Relaxed structures from a DFT study of Sn on Se's site in MgZnSe2 (P-4m2)

They can include metastable forms and reference structures, such as a clean host or a free molecule. Learned potentials proposed many of the starting structures, and made any amorphous part.

A periodic cell (Mg24Se47SnZn24), relaxed in r2SCAN+rVV10:
96
Lattice="0 8.1612 11.6317 8.1612 -12.2419 0 8.1612 12.2419 0" pbc="T T T"
Mg 4.082 0.022 0.028
Mg 8.15 -0.036 0.02
Mg 12.221 0.026 0.037
Mg 4.084 4.063 0.018
Mg 12.221 4.066 0.019
Mg 8.15 8.395 0.029
Mg 8.145 -4.241 0.058
Se 8.157 -6.439 1.473
Se 8.161 -2.118 1.51
Se 4.071 -2.03 1.517
Se 12.241 -2.028 1.532
Se 8.15 2.062 1.472
Se 4.082 6.123 1.507
Se 12.232 6.126 1.505
Se 8.158 6.245 1.46
Se 8.158 10.601 1.498
Se 4.151 2.043 1.551
Se 12.148 2.05 1.56
Sn 8.154 -10.289 1.778
Zn 6.111 -6.184 2.877
Zn 10.204 -6.179 2.881
Zn 6.12 -2.043 2.896
Zn 10.195 -2.047 2.91
Zn 6.172 2.045 2.891
Zn 10.122 2.046 2.896
Zn 6.139 6.141 2.875
Zn 10.174 6.139 2.873
Zn 6.111 10.291 2.917
Zn 10.207 10.293 2.91
Zn 2.179 2.025 3.024
Zn 14.129 2.018 3.021
Se 6.13 -4.111 4.236
Se 6.16 8.198 4.23
Se 10.162 8.202 4.223
Se 10.199 -4.117 4.25
Se 6.13 0.001 4.277
Se 10.167 0.001 4.289
Se 6.149 4.1 4.257
Se 10.15 4.102 4.258
Se 2.099 -0.027 4.411
Se 14.202 -0.03 4.416
Se 2.098 4.115 4.362
Se 14.211 4.108 4.356
Mg 4.11 8.152 5.75
Mg 12.218 8.156 5.738
Mg 8.154 -8.165 5.794
Mg 8.161 -4.09 5.785
Mg 8.146 0.001 5.821
Mg 4.147 4.101 5.818
Mg 8.147 4.104 5.823
Mg 12.159 4.107 5.816
Mg 8.162 8.181 5.812
Mg 8.151 12.248 5.84
Mg 4.139 0.004 5.867
Mg 12.158 0.01 5.873
Se 8.159 -6.12 7.323
Se 8.162 -2.052 7.33
Se 4.058 2.073 7.342
Se 8.149 2.053 7.336
Se 12.243 2.079 7.346
Se 4.142 6.138 7.321
Se 8.149 6.139 7.349
Se 12.166 6.143 7.318
Se 4.119 10.169 7.303
Se 12.198 10.169 7.304
Se 8.152 14.3 7.347
Se 8.156 10.2 7.361
Zn 6.067 -2.056 8.642
Zn 10.252 -2.056 8.643
Zn 2.079 6.09 8.64
Zn 14.231 6.102 8.639
Zn 6.093 2.07 8.695
Zn 10.208 2.083 8.698
Zn 6.126 10.198 8.742
Zn 10.19 10.202 8.74
Zn 6.127 14.309 8.742
Zn 10.178 14.305 8.74
Zn 6.138 6.129 8.761
Zn 10.167 6.136 8.757
Se 6.021 -0.009 10.011
Se 10.29 -0.005 10.005
Se 2.155 8.144 9.994
Se 14.161 8.147 10.003
Se 2.02 4.121 10.111
Se 6.127 4.067 10.128
Se 10.167 4.076 10.131
Se 14.285 4.128 10.11
Se 6.115 8.164 10.131
Se 10.187 8.169 10.132
Se 6.107 12.253 10.098
Se 10.2 12.257 10.102
Mg 8.16 -3.903 11.21
Mg 8.158 -0.186 11.291
Mg 4.064 4.092 11.622
Mg 12.232 4.095 11.626
Mg 8.152 12.308 11.614

A periodic cell (Mg24Se47SnZn24, charge +2), relaxed in r2SCAN+rVV10:
96
Lattice="0 8.1612 11.6317 8.1612 -12.2419 0 8.1612 12.2419 0" pbc="T T T"
Mg 4.087 -4.083 0.019
Mg 12.256 -4.092 0.028
Mg 4.128 0.01 0.041
Mg 8.163 -0.003 0.016
Mg 4.154 4.09 0.034
Mg 8.168 4.067 0.017
Mg 8.173 -4.003 0.071
Mg 8.173 8.154 0.051
Se 11.948 2.036 1.441
Se 8.183 -6.44 1.523
Se 4.093 -2.043 1.536
Se 12.225 -2.043 1.533
Se 8.115 2.026 1.54
Se 4.184 2.06 1.539
Se 4.13 6.118 1.55
Se 8.18 6.106 1.544
Se 12.22 6.112 1.532
Se 8.162 -2.032 1.59
Se 8.162 10.237 1.558
Sn 8.049 -9.283 1.841
Zn 13.913 2.052 2.738
Zn 6.047 -6.12 2.913
Zn 6.096 -2.034 2.946
Zn 10.22 -2.021 2.948
Zn 2.2 2.248 2.888
Zn 10.188 6.134 2.943
Zn 6.086 10.212 2.919
Zn 10.235 10.253 2.928
Zn 10.31 -6.118 2.952
Zn 6.151 2.026 2.979
Zn 10.061 2.037 2.988
Zn 6.167 6.113 2.953
Se 2.014 0.121 4.203
Se 14.293 0.09 4.178
Se 6.125 -4.11 4.279
Se 10.194 -4.081 4.288
Se 6.119 -0.016 4.34
Se 10.195 0.001 4.339
Se 6.191 4.075 4.34
Se 10.233 4.087 4.328
Se 14.396 4.064 4.264
Se 6.128 8.175 4.295
Se 10.198 8.193 4.29
Se 2.136 4.19 4.437
Mg 8.157 -4.11 5.809
Mg 4.025 0.006 5.78
Mg 12.289 -0.003 5.779
Mg 12.296 4.079 5.802
Mg 4.087 8.146 5.817
Mg 12.231 8.135 5.813
Mg 8.163 8.156 5.829
Mg 8.158 12.286 5.766
Mg 8.157 -0.01 5.854
Mg 8.214 4.043 5.883
Mg 0.061 4.117 5.909
Mg 4.196 4.136 5.898
Se 8.158 -2.071 7.329
Se 4.018 2.043 7.318
Se 12.35 2.041 7.302
Se 4.105 10.204 7.308
Se 8.153 10.234 7.296
Se 12.211 10.199 7.302
Se 8.174 14.287 7.348
Se 8.167 -6.086 7.408
Se 8.169 6.101 7.363
Se 12.243 6.094 7.354
Se 4.115 6.154 7.42
Se 8.182 1.992 7.454
Zn 10.216 -2.059 8.64
Zn 6.098 -2.042 8.634
Zn 5.992 2.018 8.669
Zn 10.376 1.993 8.665
Zn 10.191 6.069 8.738
Zn 14.258 6.113 8.742
Zn 6.14 10.205 8.708
Zn 10.176 10.185 8.697
Zn 2.069 6.117 8.757
Zn 6.164 6.123 8.773
Zn 6.181 14.293 8.77
Zn 10.176 14.285 8.76
Se 10.303 -0.059 10.09
Se 6.045 -0.048 10.079
Se 10.185 3.983 10.15
Se 2.046 4.087 10.139
Se 14.3 4.093 10.141
Se 10.164 8.129 10.072
Se 2.102 8.21 10.12
Se 6.138 8.171 10.119
Se 14.2 8.206 10.091
Se 6.148 12.238 10.101
Se 10.179 12.227 10.085
Se 6.164 4.006 10.153
Mg 8.177 1.073 10.632
Mg 8.141 20.059 11.342
Mg 12.161 8.127 11.618
Mg 12.182 12.262 11.626

A periodic cell (Mg12Se23SnZn12, charge +2), relaxed in r2SCAN+rVV10:
48
Lattice="-4.0806 -8.1612 -5.8158 4.0806 -8.1612 5.8158 -8.1612 4.0806 5.8158" pbc="T T T"
Sn -4.137 -6.863 -3.654
Zn -6.714 -5.939 -2.885
Zn -1.841 -6.299 -2.516
Se -5.926 -8.001 -1.678
Se -2.101 -12.308 -1.598
Se -6.131 -4.07 -1.526
Se -1.938 -4.103 -1.372
Se -1.793 -8.362 -1.205
Mg -8.072 -8.1 0.004
Mg -4.06 -4.095 0.037
Mg -3.958 -8.146 0.084
Mg -8.155 -4.044 0.094
Se -4.113 -10.212 1.523
Se -0.011 -6.056 1.503
Se -4.12 -2.01 1.515
Se -0.031 -10.428 1.613
Se -8.081 -6.113 1.559
Se -4.096 -6.113 1.557
Se -8.178 -2.042 1.648
Se 0.107 -1.652 1.625
Zn -2.085 -1.995 2.829
Zn 2.025 -10.381 2.902
Zn -6.128 -10.185 2.893
Zn -2.105 -10.168 2.912
Zn -2.042 -6.102 2.889
Zn -10.017 -6.107 3.023
Zn -6.079 -6.123 2.997
Zn -6.119 -2.045 2.981
Se 1.834 -8.212 4.086
Se -2.03 -4.002 4.19
Se -6.086 -12.205 4.304
Se -6.126 -8.21 4.341
Se -2.125 -8.144 4.265
Se -6.066 -4.083 4.344
Se -6.036 0.049 4.321
Mg -8.246 -8.108 5.656
Mg -0.045 -4.003 5.74
Mg -0.084 -8.191 5.756
Mg -4.004 -4.076 5.793
Mg -4.096 -8.192 5.888
Mg -8.028 0.122 5.901
Mg -7.923 -4.187 6.066
Se -0.272 -6.087 7.19
Se -4.141 -6.108 7.343
Se -4.035 -2.014 7.288
Zn -6.112 -2.044 8.594
Zn -2.168 -6.107 8.752
Mg -4.248 -4.248 11.165

A periodic cell (Mg24Se47SnZn24, charge +2), relaxed in r2SCAN+rVV10:
96
Lattice="0 8.1612 11.6317 8.1612 -12.2419 0 8.1612 12.2419 0" pbc="T T T"
Mg 4.105 -4.081 0.019
Mg 12.253 -4.099 0.029
Mg 4.112 -0.025 0.04
Mg 8.146 4.113 0.008
Mg 8.204 -4.067 0.052
Mg 4.102 4.051 0.065
Mg 8.186 8.189 0.068
Se 11.835 2.033 1.377
Se 8.028 2.049 1.498
Se 4.101 6.106 1.548
Se 12.227 6.109 1.528
Se 8.188 -6.162 1.566
Se 4.132 -2.054 1.559
Se 8.197 -2.028 1.556
Se 12.261 -2.048 1.558
Se 4.043 1.994 1.57
Se 8.168 6.157 1.556
Se 8.228 10.502 1.632
Sn 16.114 1.202 2.153
Zn 13.76 2.138 2.679
Zn 10.256 -6.175 2.941
Zn 6.098 -6.122 2.885
Zn 10.215 -2.056 2.942
Zn 6.173 -2.043 2.942
Zn 6.068 2.026 2.949
Zn 6.125 6.103 2.934
Zn 10.204 6.08 2.935
Zn 9.954 2.027 2.952
Zn 6.076 10.19 2.958
Zn 10.38 10.194 3.045
Zn 2.166 1.827 3.093
Se 14.275 4.006 4.179
Se 6.139 -4.112 4.287
Se 10.221 -4.117 4.295
Se 6.181 -0.009 4.327
Se 10.261 -0.001 4.305
Se 2.031 4 4.286
Se 10.159 4.048 4.304
Se 6.112 4.068 4.306
Se 10.197 8.121 4.3
Se 6.157 8.165 4.289
Se 6.304 12.307 4.266
Se 10.379 12.1 4.55
Mg 8.178 -4.114 5.807
Mg 8.224 -0.008 5.833
Mg 12.306 0.065 5.813
Mg 8.134 4.05 5.847
Mg 16.302 4.04 5.777
Mg 4.074 4.059 5.816
Mg 12.235 4.052 5.759
Mg 12.255 8.145 5.802
Mg 4.106 8.158 5.81
Mg 8.173 8.135 5.853
Mg 4.27 -0.027 5.993
Mg 8.272 12.214 5.97
Se 8.144 -6.161 7.327
Se 8.179 -2.068 7.331
Se 4.121 6.107 7.319
Se 12.202 6.077 7.283
Se 4.139 10.236 7.287
Se 8.183 2.011 7.382
Se 4.094 2.068 7.408
Se 12.302 2.071 7.354
Se 8.145 6.086 7.351
Se 8.156 10.15 7.394
Se 12.258 10.131 7.396
Se 8.159 14.313 7.375
Zn 10.243 -2.009 8.629
Zn 14.212 6.042 8.633
Zn 2.084 6.092 8.636
Zn 6.152 -2.068 8.689
Zn 6.132 2.056 8.746
Zn 10.259 2.059 8.698
Zn 10.183 6.076 8.705
Zn 6.131 6.094 8.751
Zn 6.119 10.2 8.757
Zn 10.2 10.169 8.756
Zn 6.145 14.294 8.785
Zn 10.19 14.325 8.754
Se 14.148 8.113 10.024
Se 2.155 8.182 10.014
Se 6.064 -0.056 10.104
Se 10.282 -0.027 10.082
Se 2.039 4.142 10.148
Se 10.228 4.059 10.125
Se 6.104 8.144 10.108
Se 10.161 8.106 10.088
Se 6.103 12.242 10.129
Se 10.151 12.255 10.07
Se 6.162 4.063 10.157
Se 6.155 16.358 10.162
Mg 8.157 19.823 11.01
Mg 8.172 0.373 11.318
Mg 12.166 8.095 11.619
Mg 8.139 8.154 11.629
Mg 12.159 12.283 11.594

A periodic cell (Mg24Se47SnZn24, charge +4), relaxed in r2SCAN+rVV10:
96
Lattice="0 8.1612 11.6317 8.1612 -12.2419 0 8.1612 12.2419 0" pbc="T T T"
Mg 4.114 -4.121 0.021
Mg 12.262 -4.091 0.008
Mg 4.236 -0.14 0.017
Mg 12.219 -0.057 0.022
Mg 12.243 4.083 0.014
Mg 4.254 4.171 0.004
Mg 8.147 -4.007 0.118
Mg 8.147 8.049 0.1
Sn 1.418 2.052 0.361
Se 8.177 -6.167 1.53
Se 12.237 -2.072 1.542
Se 3.968 2.022 1.453
Se 8.172 2.018 1.493
Se 12.196 2.019 1.493
Se 4.138 6.129 1.545
Se 12.226 6.093 1.537
Se 4.128 -2.099 1.563
Se 8.175 -2.001 1.601
Se 8.183 6.033 1.579
Se 8.175 10.154 1.584
Zn 10.256 -6.086 2.844
Zn 6.086 -6.127 2.87
Zn 10.225 -2.05 2.944
Zn 10.17 2.03 2.922
Zn 6.17 6.134 2.946
Zn 10.213 6.086 2.947
Zn 6.081 10.148 2.906
Zn 10.261 10.112 2.899
Zn 6.151 -2.102 2.966
Zn 6.421 2.005 3.108
Zn 13.801 2.015 3.227
Zn 2.544 2.028 3.435
Se 6.13 -4.144 4.303
Se 10.216 -4.113 4.283
Se 6.086 -0.034 4.325
Se 10.218 -0.002 4.301
Se 10.203 4.033 4.314
Se 2.032 4.144 4.319
Se 6.099 4.061 4.308
Se 14.324 4.081 4.275
Se 6.145 8.14 4.314
Se 10.207 8.125 4.301
Se 6.157 12.201 4.292
Se 10.186 12.164 4.318
Mg 8.18 -4.137 5.784
Mg 8.179 -0.033 5.801
Mg 12.247 -0.039 5.816
Mg 8.158 4.054 5.831
Mg 12.257 4.07 5.8
Mg 4.087 8.13 5.796
Mg 8.181 8.135 5.838
Mg 12.242 8.111 5.813
Mg 4.066 -0.051 5.885
Mg 4.092 4.119 5.866
Mg 8.153 12.253 5.879
Mg 8.149 16.3 5.862
Se 8.16 -2.088 7.302
Se 4.012 2.045 7.318
Se 12.298 2.018 7.335
Se 8.172 6.082 7.348
Se 12.197 6.073 7.338
Se 12.24 10.141 7.339
Se 4.144 10.164 7.325
Se 8.195 10.184 7.333
Se 8.137 -6.128 7.382
Se 8.133 1.986 7.377
Se 4.114 6.136 7.401
Se 8.176 14.288 7.372
Zn 10.227 -2.092 8.513
Zn 10.239 2.368 8.481
Zn 6.123 -2.074 8.647
Zn 2.051 5.798 8.566
Zn 6.001 2.029 8.684
Zn 10.181 6.124 8.747
Zn 14.191 6.075 8.701
Zn 6.184 10.167 8.711
Zn 10.211 10.179 8.727
Zn 6.189 6.056 8.761
Zn 10.188 14.24 8.772
Zn 6.163 14.302 8.758
Se 6.06 -0.056 10.042
Se 10.293 -0.138 10.145
Se 6.161 4.008 10.137
Se 6.178 8.13 10.086
Se 10.215 8.146 10.109
Se 14.204 8.161 10.058
Se 6.183 12.22 10.066
Se 10.231 12.207 10.11
Se 6.151 16.331 10.139
Se 10.172 4.065 10.171
Se 2.109 8.227 10.166
Se 10.188 16.277 10.187
Mg 8.133 0.908 10.935
Mg 8.098 19.608 11.122
Mg 8.194 8.122 11.63
Mg 8.196 12.227 11.615

A periodic cell (Mg12Se23SnZn12, charge +4), relaxed in r2SCAN+rVV10:
48
Lattice="-4.0806 -8.1612 -5.8158 4.0806 -8.1612 5.8158 -8.1612 4.0806 5.8158" pbc="T T T"
Sn -4.094 -7.482 -3.604
Zn -6.767 -5.924 -2.6
Se -6.033 -8.101 -1.684
Se -2.153 -8.065 -1.676
Se -2.124 -12.22 -1.644
Se -6.096 -3.981 -1.507
Se -1.988 -3.859 -1.447
Mg -4.115 -12.133 -0.071
Mg -8.192 -8.111 0.007
Mg -8.148 -3.99 0.035
Mg 0.01 -8.186 0.054
Mg -4.101 -8.099 0.102
Mg -4.076 -4.068 0.052
Se -0.133 -10.291 1.482
Se -4.12 -10.172 1.49
Se -0.042 -6.156 1.545
Se -8.069 -6.062 1.472
Se -4.067 -6.072 1.543
Se -4.139 -1.999 1.506
Se -8.095 -1.923 1.496
Se -0.01 -1.923 1.492
Zn 1.892 -10.058 2.75
Zn -10.057 -6.183 2.786
Zn -6.146 -10.151 2.86
Zn -2.158 -10.117 2.896
Zn -6.074 -6.073 2.924
Zn -2.066 -6.111 2.938
Zn -2.186 -2.166 2.85
Zn -6.101 -1.973 2.948
Zn -9.576 -1.789 3.283
Se 1.995 -8.092 4.23
Se -6.046 -12.172 4.26
Se -6.056 -8.14 4.257
Se -2.071 -8.133 4.281
Se -2.081 -4.067 4.277
Se -6.198 -4.026 4.279
Se -6.111 0.153 4.257
Mg -8.183 -7.893 5.46
Mg -0.027 -8.204 5.74
Mg -4.068 -8.013 5.831
Mg -4.135 -4.016 5.777
Mg -8.073 -0.136 5.844
Se 0.001 -6.088 7.167
Se -4.064 -1.981 7.286
Se -4.112 -6.001 7.391
Zn -1.952 -5.995 8.584
Zn -6.088 -2.023 8.614
Mg -4.075 -5.21 10.584

A periodic cell (Mg12Se23SnZn12, charge +4), relaxed in r2SCAN+rVV10:
48
Lattice="-4.0806 -8.1612 -5.8158 4.0806 -8.1612 5.8158 -8.1612 4.0806 5.8158" pbc="T T T"
Zn -2.195 -10.394 -3.058
Zn -6.765 -6.278 -2.612
Se -2.129 -4.18 -1.685
Se -6.016 -4.127 -1.688
Se -6.126 -8.221 -1.489
Se -2.021 -12.233 -1.444
Se -1.924 -8.375 -1.443
Mg -4.06 -8.189 0.002
Mg -8.134 -4.227 0.095
Mg -4.079 -4.134 0.072
Mg 0.02 -4.031 0.051
Mg 0.079 -7.928 0.154
Se -4.168 -10.198 1.515
Se -0.034 -10.237 1.543
Se -3.984 -6.177 1.506
Se -8.032 -2.114 1.47
Se -4.116 -2.111 1.55
Se -0.111 -1.922 1.494
Se -8.127 -6.251 1.625
Se -0.009 -5.986 1.647
Sn 0.018 -12.844 2.102
Zn -6.171 -10.203 2.922
Zn -2.223 -10.058 2.871
Zn -5.914 -6.331 2.877
Zn -2.13 -2.091 2.927
Zn -2.046 -6.105 3.009
Zn -6.076 -2.158 2.994
Zn -9.522 -2.276 3.262
Se -5.956 -12.294 4.25
Se -2.062 -8.167 4.315
Se 1.973 -8.14 4.296
Se -6.185 -4.271 4.334
Se -2.076 -4.068 4.314
Se -6.145 -0.077 4.315
Se -6.194 -8.252 4.409
Mg -8.157 -6.66 4.669
Mg -0.043 -8.265 5.841
Mg -4.1 -8.17 5.818
Mg -4.092 -4.13 5.836
Mg -0.037 -4.04 5.8
Mg -4.109 -0.127 5.877
Se -0.093 -6.154 7.239
Se -4.062 -6.166 7.355
Se -4.106 -2.133 7.391
Zn -2.054 -6.213 8.729
Zn -6.035 -5.975 8.663
Zn -6.077 -1.981 8.77
Mg -4.018 -4.328 11.278

A periodic cell (Mg12Se23SnZn12, charge +1, atomic moments summing to 0.5 μB), relaxed in r2SCAN+rVV10:
48
Lattice="-4.0806 -8.1612 -5.8158 4.0806 -8.1612 5.8158 -8.1612 4.0806 5.8158" pbc="T T T"
Zn -6.477 -6.07 -2.866
Se -2.228 -12.205 -1.73
Se -6.093 -8.105 -1.546
Se -6.166 -4.068 -1.456
Se -1.916 -8.173 -1.379
Se -1.899 -3.963 -1.285
Mg -8.108 -8.121 0.03
Mg -4.047 -8.119 -0.009
Mg -4.066 -4.054 0.038
Mg 0.089 -8.385 0.149
Mg -8.195 -4.03 0.113
Mg 0.134 -3.951 0.196
Se -4.068 -10.197 1.466
Se -0.032 -6.183 1.46
Se -4.07 -6.105 1.52
Se 0.015 -1.732 1.538
Se 0.004 -10.674 1.585
Se -8.123 -6.098 1.565
Se -8.092 -2.004 1.633
Se -4.096 -2.019 1.563
Sn 0.036 -13.95 1.917
Zn -6.082 -10.201 2.858
Zn -2.098 -10.249 2.91
Zn -6.068 -6.077 2.923
Zn -2.031 -6.125 2.892
Zn -10.174 -5.973 2.891
Zn -2.046 -1.988 2.89
Zn -6.08 -2.027 3.016
Zn -9.994 -1.95 3.187
Se -6.027 -8.17 4.243
Se -2.064 -8.19 4.246
Se 1.898 -8.153 4.186
Se -2.039 -4.054 4.228
Se -6.088 -12.196 4.297
Se -6.108 -4.098 4.366
Se -6.089 0.034 4.374
Mg -8.263 -8.159 5.332
Mg -0.067 -8.186 5.818
Mg -4.032 -4.072 5.809
Mg -0.04 -4.069 5.783
Mg -4.051 -8.18 5.866
Se -4.115 -6.107 7.343
Se -0.196 -6.11 7.288
Se -4.055 -2.03 7.33
Zn -6.152 -2.052 8.602
Zn -6.089 -6.201 8.766
Zn -2.142 -6.124 8.787
Mg -4.18 -4.004 11.368

A periodic cell (Mg24Se47SnZn24, charge +1, atomic moments summing to 0.5 μB), relaxed in r2SCAN+rVV10:
96
Lattice="0 8.1612 11.6317 8.1612 -12.2419 0 8.1612 12.2419 0" pbc="T T T"
Mg 4.074 -4.083 0.031
Mg 12.229 -4.077 0.029
Mg 8.163 -0.044 0.05
Mg 4.121 4.089 0.04
Mg 8.155 4.085 0.02
Mg 12.198 4.079 0.048
Mg 8.155 -4.214 0.089
Mg 4.127 0.004 0.061
Mg 12.19 0.001 0.056
Mg 8.15 8.224 0.055
Se 8.161 2.028 1.536
Se 4.245 2.057 1.548
Se 8.161 6.146 1.531
Se 8.17 -6.418 1.596
Se 8.164 -2.121 1.551
Se 4.094 -2.043 1.555
Se 12.229 -2.044 1.559
Se 12.085 2.042 1.558
Se 4.097 6.124 1.553
Se 12.231 6.118 1.557
Se 8.153 10.341 1.565
Sn 8.172 -9.865 1.865
Zn 6.135 -2.046 2.938
Zn 10.194 -2.04 2.942
Zn 6.149 6.123 2.934
Zn 10.179 6.127 2.933
Zn 10.233 10.236 2.935
Zn 6.068 -6.161 2.963
Zn 10.274 -6.144 2.972
Zn 6.211 2.034 2.985
Zn 10.111 2.038 2.985
Zn 2.317 2.121 2.966
Zn 14.038 2.051 2.958
Zn 6.087 10.225 2.951
Se 6.131 -4.103 4.299
Se 10.198 -4.094 4.307
Se 2.048 0.037 4.306
Se 6.125 -0.018 4.332
Se 10.174 -0.015 4.336
Se 14.246 0.002 4.339
Se 6.151 4.093 4.326
Se 10.18 4.097 4.325
Se 6.14 8.17 4.297
Se 10.181 8.181 4.29
Se 2.107 4.127 4.419
Se 14.25 4.103 4.398
Mg 8.161 -4.1 5.835
Mg 4.074 0 5.843
Mg 4.097 8.141 5.815
Mg 12.227 8.143 5.806
Mg 8.162 8.171 5.849
Mg 8.155 12.268 5.836
Mg 8.149 -0.009 5.865
Mg 12.214 -0.003 5.856
Mg 4.159 4.109 5.902
Mg 8.166 4.094 5.869
Mg 12.194 4.108 5.87
Mg 8.168 16.34 5.885
Se 4.114 10.178 7.336
Se 12.199 10.182 7.33
Se 8.163 -6.102 7.408
Se 8.159 -2.062 7.366
Se 4.053 2.044 7.364
Se 8.156 2.041 7.38
Se 12.263 2.057 7.35
Se 4.113 6.147 7.408
Se 8.154 6.132 7.385
Se 12.205 6.138 7.387
Se 8.157 10.219 7.354
Se 8.156 14.292 7.376
Zn 10.234 -2.051 8.667
Zn 6.077 -2.049 8.668
Zn 6.083 2.072 8.714
Zn 10.237 2.09 8.7
Zn 14.245 6.106 8.733
Zn 2.067 6.113 8.752
Zn 6.147 6.127 8.801
Zn 10.171 6.122 8.777
Zn 6.136 10.204 8.75
Zn 10.18 10.201 8.751
Zn 6.123 14.295 8.758
Zn 10.182 14.291 8.764
Se 6.005 -0.012 10.047
Se 10.335 0.002 10.025
Se 14.277 4.095 10.149
Se 2.119 8.199 10.117
Se 6.138 8.172 10.147
Se 10.182 8.163 10.138
Se 14.19 8.187 10.097
Se 10.189 12.243 10.125
Se 6.128 12.25 10.117
Se 2.026 4.096 10.151
Se 6.135 4.057 10.168
Se 10.174 4.061 10.16
Mg 8.179 0.182 11.203
Mg 16.31 7.994 11.37

A periodic cell (Mg12Se23SnZn12, charge +3, atomic moments summing to 0.5 μB), relaxed in r2SCAN+rVV10:
48
Lattice="-4.0806 -8.1612 -5.8158 4.0806 -8.1612 5.8158 -8.1612 4.0806 5.8158" pbc="T T T"
Zn -2.13 -10.242 -3.019
Zn -6.72 -6.253 -2.759
Se -5.988 -4.169 -1.671
Se -6.126 -8.205 -1.573
Se -2.008 -8.197 -1.581
Se -2.028 -12.232 -1.544
Se -1.967 -4.031 -1.47
Mg -4.064 -8.196 -0.069
Mg -0.029 -8 0.035
Mg -4.015 -4.123 0.039
Mg -8.094 -4.209 0.053
Se -4.1 -10.233 1.442
Se 0.017 -10.441 1.495
Se -3.97 -6.193 1.46
Se -8.116 -2.124 1.488
Se -0.068 -1.964 1.514
Se -8.106 -6.248 1.584
Se 0.024 -6.104 1.618
Se -4.16 -2.12 1.551
Sn -0.199 -13.173 1.807
Zn -6.112 -10.284 2.833
Zn -2.152 -10.17 2.835
Zn -5.913 -6.315 2.817
Zn -2.135 -2.108 2.883
Zn -2.029 -6.154 2.96
Zn -6.158 -2.173 2.972
Zn -9.978 -1.985 3.004
Se -5.955 -12.331 4.222
Se 2.005 -8.155 4.243
Se -6.068 -8.313 4.295
Se -2.022 -8.235 4.253
Se -6.201 -4.305 4.31
Se -2.076 -4.105 4.268
Se -6.118 -0.1 4.304
Mg -8.064 -6.896 4.709
Mg -0.02 -4.088 5.745
Mg -0.009 -8.307 5.792
Mg -4.032 -8.224 5.812
Mg -4.104 -4.162 5.792
Mg -4.075 -0.105 5.822
Mg -8.092 -0.009 5.902
Se -0.167 -6.19 7.186
Se -4.09 -6.188 7.317
Se -4.061 -2.137 7.321
Zn -2.098 -6.259 8.704
Zn -6.044 -6.112 8.712
Zn -6.039 -2.018 8.705
Mg -4.017 -4.433 11.252

A periodic cell (Mg12Se23SnZn12, charge +3, atomic moments summing to 0.5 μB), relaxed in r2SCAN+rVV10:
48
Lattice="-4.0806 -8.1612 -5.8158 4.0806 -8.1612 5.8158 -8.1612 4.0806 5.8158" pbc="T T T"
Sn -4.217 -7.133 -3.736
Zn -6.713 -5.967 -2.73
Se -2.103 -12.245 -1.62
Se -5.962 -8.065 -1.628
Se -6.085 -4.041 -1.525
Se -2.005 -4.032 -1.496
Se -1.939 -8.248 -1.392
Mg -4.094 -12.15 -0.051
Mg -8.12 -8.097 0.027
Mg -4.048 -4.084 0.037
Mg -3.996 -8.126 0.119
Mg -8.095 -4.021 0.078
Se -0.08 -10.283 1.55
Se -4.102 -10.194 1.527
Se -8.068 -6.082 1.54
Se -4.112 -2.022 1.527
Se -4.059 -6.081 1.56
Se -0.019 -6.061 1.561
Se -8.12 -1.986 1.578
Se 0.032 -1.744 1.554
Zn 1.957 -10.214 2.826
Zn -6.127 -10.142 2.882
Zn -2.124 -10.145 2.925
Zn -10.058 -6.108 2.905
Zn -2.052 -6.104 2.948
Zn -2.135 -2.066 2.883
Zn -6.05 -6.072 2.961
Zn -6.097 -2.011 2.979
Zn -9.9 -2.084 3.171
Se 1.91 -8.131 4.168
Se -5.991 -12.168 4.275
Se -6.048 -8.15 4.299
Se -2.077 -8.14 4.297
Se -6.111 -4.043 4.336
Se -2.034 -4.031 4.26
Se -6.064 0.096 4.306
Mg -8.182 -7.811 5.477
Mg -0.041 -8.207 5.78
Mg -4.051 -4.043 5.804
Mg -8.101 -0.045 5.814
Mg -4.058 -8.098 5.885
Mg -8.052 -4.07 5.959
Se -0.133 -6.095 7.194
Se -4.033 -1.993 7.302
Se -4.11 -6.045 7.39
Zn -6.076 -2.012 8.611
Zn -2.043 -6.058 8.688
Mg -4.098 -4.834 10.808

A periodic cell (Mg12Se23SnZn12, charge +3, atomic moments summing to 0.4 μB), relaxed in r2SCAN+rVV10:
48
Lattice="-4.0806 -8.1612 -5.8158 4.0806 -8.1612 5.8158 -8.1612 4.0806 5.8158" pbc="T T T"
Sn -4.037 -6.24 -2.802
Zn -7.035 -6.121 -2.691
Se -6.077 -8.134 -1.708
Se -6.07 -4.141 -1.706
Se -2.033 -12.287 -1.62
Se -1.984 -8.181 -1.641
Se -1.952 -4.13 -1.642
Mg -4.058 -8.137 -0.004
Mg -4.023 -4.177 -0.043
Mg -8.097 -4.131 -0.039
Se -7.835 -2.032 1.342
Se -4.093 -10.219 1.404
Se 0.02 -6.112 1.441
Se -3.956 -2.086 1.379
Se 0.004 -10.292 1.503
Se -8.061 -6.152 1.458
Se -4.055 -6.145 1.501
Se 0.096 -1.96 1.468
Zn -6.104 -10.225 2.808
Zn -2.094 -10.156 2.764
Zn -10.087 -6.215 2.778
Zn -1.991 -6.122 2.837
Zn -1.97 -2.122 2.753
Zn -6.067 -6.147 2.892
Zn -5.871 -2.064 2.865
Zn -9.192 -2.078 3.216
Se -6.025 -12.244 4.218
Se -6.06 -8.224 4.226
Se -2.015 -8.184 4.162
Se 2.072 -8.145 4.219
Se -6.128 -4.087 4.223
Se -2.043 -4.07 4.177
Se -6.046 -0.004 4.209
Mg -8.13 -8.004 5.573
Mg 0.004 -8.236 5.676
Mg -4.016 -8.104 5.712
Mg -4.065 -4.077 5.717
Mg -0.014 -4.043 5.67
Mg -8.083 -4.124 5.849
Mg -8.047 0.038 5.799
Mg -4.052 -0.041 5.797
Se -0.257 -6.138 7.102
Se -4.135 -6.107 7.249
Se -4.043 -2.074 7.267
Zn -6.094 -6.081 8.638
Zn -6.092 -2.065 8.595
Zn -2.184 -6.131 8.662
Mg -4.019 -4.154 11.438
